Ag2Au6In (C2/m) / r2SCAN / energy of formation -0.09 eV per atom
ZrPdP (Pnma) / r2SCAN / energy of formation -1.16 eV per atom
MgAl (Pmma) / r2SCAN / energy of formation 0.02 eV per atom
Ti4GeC2S (P-6m2) / r2SCAN / energy of formation -1.15 eV per atom
YCu2Al (R-3m) / r2SCAN / energy of formation -0.38 eV per atom
YFeNi4 (Cmmm) / r2SCAN / energy of formation -0.28 eV per atom
KFeNpN3 (P-1) / r2SCAN / energy of formation -0.74 eV per atom
LaPdGa3Ge (I4mm) / r2SCAN / energy of formation -0.63 eV per atom
Bi2NiRhO6 (P21/c) / r²SCAN+U / energy of formation -1.22 eV per atom
MgAg6Zn (P-6m2) / r2SCAN / energy of formation -0.06 eV per atom
Zr3Mn8In (P3m1) / r2SCAN / energy of formation -0.14 eV per atom
SrZnSi (P63/mmc) / r2SCAN / energy of formation -0.51 eV per atom
Mg3Pt2Ga (Fd-3m) / r2SCAN / energy of formation -0.77 eV per atom
Na3CeY2O6 (C2/m) / r²SCAN+U / energy of formation -3.06 eV per atom
Hf2Fe2Ir2GaAl (P-4m2) / r2SCAN / energy of formation -0.62 eV per atom
Zr6FeSi2 (P-62m) / r2SCAN / energy of formation -0.48 eV per atom
FeRh5Pt6 (Immm) / r2SCAN / energy of formation -0.10 eV per atom
EuHfO3 (Imma) / r2SCAN / energy of formation -3.61 eV per atom
Sc4AuGa12 (Im-3m) / r2SCAN / energy of formation -0.48 eV per atom
Ra(OH)2·3H2O (Pnma) / r²SCAN+rVV10 / energy of formation -1.40 eV per atom
TaNbAuC (R3m) / r2SCAN / energy of formation -0.46 eV per atom
La5As4Se (C2/m) / r²SCAN+rVV10 / energy of formation -1.97 eV per atom
KRuF6 (R-3m) / r2SCAN / energy of formation -2.38 eV per atom
Li3Fe4CrO8 (C2/m) / r²SCAN+U / energy of formation -1.91 eV per atom